Calculated properties

With r²SCAN with semicore states, we obtain for an O atom (bonded to 1 In, 1 Ga and 1 Zn at 1.82 to 2.07 Å) in amorphous InGaZnO4 of low density (5.24 g/cm³) (defect-free, quenched sample 4) (remark: such values missed their lab check; a learned potential made the glass) a quadrupole coupling C_Q of ¹⁷O of 5.48 MHz. With HSE06 ΔSCF on r²SCAN geometries, we obtain for S on O's site in monoclinic HfO2 in P21/c (charge 0, on the O site with 3 Hf at 2.04 to 2.14 Å, atom: O with 4 Hf at 2.08 to 2.26 Å, 4.3 Å from the defect) (remark: such values missed their lab check) a core-level O 1s binding-energy shift (relative to the same site in the perfect crystal) of 0.30 eV and a core-level O 1s binding-energy shift (relative to the mean over O's sites in the perfect crystal) of 0.56 eV. With r²SCAN-D4//PBE0-D3(BJ), we obtain for the gas-phase reaction InMe3(SMe2) → InMe3 + Me2S (remark: this method missed its lab check) a bond dissociation enthalpy at 298 K of 56.7 kJ/mol. With B2GP-PLYP-D3(BJ)//ωB97X-D3(BJ), we obtain for gaseous Rh(CO)(NH3)⁺ (triplet, cation of: ammine(carbonyl)rhodium) (remark: the singlet is spin-contaminated, so the true gap may differ much; a ground state's spin is unsure) an electronic energy of the singlet relative to the triplet of 0.21 eV. Calculations on the gas-phase reaction Hf(CH3O)3Cp + cyclo[OSiH2OSiH2] → Hf(OSiH2OSiH2OCH3)(CH3O)2Cp (second reactant: a molecular model of a siloxane ring of two Si; surface modeled: silica) with PBE0-D3(BJ)//ωB97X-D3(BJ) (remark: not checked against measurements) yield a transition-state enthalpy at 298 K (relative to the separated reactants, singlet path, step 2 of 2) of -106.1 kJ/mol. Calculations on an In atom (bonded to 5 O and 1 H; to 6 O without the defect; 1.89 Å from the defect) at an O vacancy holding one H (charge +1; as H on metal; the missing O was bonded to 1 In, 1 Ga and 2 Zn; nearest metals Zn at 1.9 Å, In at 2.0 Å, Ga at 2.9 Å, Zn at 3.5 Å and Zn at 3.6 Å) in In-Ga-Zn oxide (amorphous, 5:1:6 metal atomic ratio) with LAK on r²SCAN geometries (remark: such values missed their lab check, which had only other elements; a learned potential made the glass; includes a lasting rearrangement of the glass) yield a quadrupole coupling C_Q of ¹¹⁵In of -99 MHz. Calculations on a C atom (in C4H10AlO; bonded to 3 H and Al) of reacted AlMe2(OiPr) (split into C4H10AlFO (with F from the slab, on F) and CH3 (on Si)) on β-Si3N4(0001) with 6.0 F and 6.0 NH per nm² (coverage 0.67 per nm²) with PBEsol ΔSCF on r²SCAN+rVV10 geometries (remark: not checked against measurements; other products may be lower) yield a core-level C 1s binding-energy shift (relative to C bonded to 3 H and Al in gaseous AlMe2(OiPr)) of -0.80 eV. With scalar-relativistic LDA, we obtain for an isolated pair of neutral F and La atoms (lowest electronic state found, relative to the separate atoms) (remark: not checked against measurements) an interaction energy (0.2 Å apart) of 8995.8 eV, an interaction energy (0.25 Å apart) of 5520.7 eV, an interaction energy (0.3 Å apart) of 3647.3 eV, an interaction energy (0.4 Å apart) of 1788.1 eV, an interaction energy (0.45 Å apart) of 1283.7 eV and an interaction energy (0.5 Å apart) of 941.1 eV.